crystal & case & method & remark & result \\
\hline
TiO$_2$ in the rutile structure with Ti partially replaced by B and Ta (1 and 1, respectively, in 16 formula units) & relaxed to zero stress, lowest-energy configuration sampled, SG P1 & r2SCAN+rVV10 & not checked against measurements; the rutile cell can't hold a distortion that may lower it & oxygen character of the valence-band-edge states 0.97; Ti contribution to the conduction band minimum 0.95; O contribution to the conduction band minimum 0.05 \\
(Y, Al) co-substituted perovskite BaTiO$_3$ (6 Y on Ba sites and 6 Al on Ti sites per 8 formula units) & one SQS, cell shape and volume relaxed to zero stress, space group Cc & r2SCAN+rVV10 & not checked against measurements & oxygen character of the valence-band-edge states 0.91; yttrium character of the valence-band-edge states 0.07; Ti contribution to the conduction band minimum 0.83; O contribution to the conduction band minimum 0.14 \\
(Nd, Al) co-substituted perovskite BaTiO$_3$ (1 Nd on Ba sites and 1 Al on Ti sites per 8 formula units) & single stress-free SQS cell, R3m & r2SCAN+rVV10 & not checked against measurements; 4f levels left out & oxygen character of the valence-band-edge states 0.99; Ti contribution to the conduction band minimum 0.90; O contribution to the conduction band minimum 0.08 \\
Ruddlesden-Popper phase Ba$_4$Zr$_3$O$_{10}$ & (001) film at +2% biaxial strain, space group Cmce & r2SCAN+rVV10 & not checked against measurements & oxygen character of the valence-band-edge states 0.99; Zr contribution to the conduction band minimum 0.89; Ba contribution to the conduction band minimum 0.07 \\
Ruddlesden-Popper phase Sr$_5$Ti$_4$O$_{13}$ & (001) film clamped to the lattice of LaNiO3, space group Ccce & r2SCAN+rVV10 & not checked against measurements & oxygen character of the valence-band-edge states 0.96; Ti contribution to the conduction band minimum 0.95 \\
(In, Cl) co-doped rutile TiO$_2$ with 1 In replacing Ti and 1 Cl replacing O in 16 formula units & lowest-energy config. found, stress = 0, SG Cm & r2SCAN+rVV10 & not checked against measurements; the rutile cell can't hold a distortion that may lower it & oxygen character of the valence-band-edge states 0.95; Ti contribution to the conduction band minimum 0.95; O contribution to the conduction band minimum 0.05 \\
Ba-alloyed RP Sr$_4$Ti$_3$O$_{10}$ (4 Sr → Ba per 2 f.u.) & energetically lowest arrangement found, zero-stress geometry, Fmm2 (No. 42) & r2SCAN+rVV10 & not checked against measurements & oxygen character of the valence-band-edge states 0.99; Ti contribution to the conduction band minimum 0.94 \\